## HfZr3O8 (space group I-42m), O vacancy, site 8i at 0.25 0.25 0.1
DD-RSH-CAM results
remark: further charges may be stable
transition level above valence band (+2/0): 5.14 eV
transition level below conduction band (+2/0): 1.68 eV

## (110)-oriented C8H16Mn3N6O16 surface (space group P-1, No. 2), terminated by half a plane of H over half a plane of H and OH, from the bulk band edges
DFT-HSE06 results
ionization energy: 5.79 eV

## (100)-oriented L10 MnPt surface, terminated by half a plane of Mn over Pt
DFT-r2SCAN results
tensile surface stress averaged over directions: 1.8 N/m

## (110)-oriented GdTl3 surface (space group Pm-3m, No. 221), terminated by 2 Tl over GdTl and, on the other side, terminated by GdTl over 2 Tl
DFT-r2SCAN results
mean surface energy: 0.72 J/m²
mean tensile surface stress averaged over directions: 0.9 N/m

## (110)-oriented ZrMn4Al surface (space group F-43m, No. 216), terminated by half a plane of Mn over ZrMn2Al
DFT-r2SCAN results
tensile surface stress averaged over directions: 0.1 N/m

## Mg2HgSe3 (space group Cc, No. 9), Li atom occupying a Mg lattice site, 4a position with (x, y, z) = (0.0, 0.25, 0.5)
r2SCAN+rVV10 with HSE06 band edges results
transition level above valence band (0/-1): 0.50 eV
transition level below conduction band (0/-1): 1.70 eV

## (10-11)-oriented LaPt5 surface (space group P6/mmm, No. 191), terminated by half a plane of Pt over Pt and LaPt2
DFT-r2SCAN results
outer atoms move out from slab middle (Pt): -0.14 Å

## ordered ZnSe0.5S0.5 (space group P3m1, No. 156), Zn-site vacancy, 1a position with (x, y, z) = (0, 0, 0)
r2SCAN with HSE06 band edges results
zero phonon line (electron capture at charge -1): 1.77 eV
relaxation energy (electron capture at charge -1): 0.44 eV
mean phonon energy (electron capture at charge -1): 21 meV
lower bound on the Huang Rhys factor (electron capture at charge -1): 20.7
classical barrier to nonradiative capture (electron capture at charge -1): 1.01 eV
emission peak if radiative (electron capture at charge -1): 1.33 eV

## Lu2RuSnO7 (space group Fd-3m, No. 227), statistically disordered mixed crystal
DFT-r2SCAN results
mean sizes of spin moments in atomic spheres (Ru): 1.21 μB

## GaAl2N3 (space group Cm, No. 8), C atom occupying a N lattice site, 2a position with (x, y, z) = (0.85, 0, 0.82)
r2SCAN with HSE06 band edges results
zero phonon line (electron capture at charge 0): 3.05 eV
relaxation energy (electron capture at charge 0): 0.60 eV
mean phonon energy (electron capture at charge 0): 73 meV
lower bound on the Huang Rhys factor (electron capture at charge 0): 8.2
classical barrier to nonradiative capture (electron capture at charge 0): 2.52 eV
emission peak if radiative (electron capture at charge 0): 2.45 eV

## Sc(IO3)3 (space group R-3, No. 148)
r2SCAN+rVV10 results
exfoliation energy: 35.8 meV/Å²
exfoliation energy: 113 meV/atom
layer ionisation energy: 7.21 eV

## AgScSe2 (space group P-3m1, No. 164), Br atom occupying a Se lattice site
DFT-HSE06 results
transition level above valence band (+1/0): 1.50 eV
transition level below conduction band (+1/0): 0.02 eV